Simulation summary

crystal & symmetry & theory & formation energy per atom [eV per atom] \\
\hline
tetragonal Hf-Pt-Cu compound Hf2PtCu & P4/mmm & MACE-MPA-0 (machine-learned potential) & -0.57 \\
monoclinic NbWS2Se2 & Pm & rev-vdW-DF2 & -0.93 \\
rhombohedral Ta-Nb-Hg-Sn compound Ta3Nb3HgSn & R3 & PBE & 0.06 \\
rhombohedral ordered Hf0.75Ti0.25C & R-3m & LDA & -0.98 \\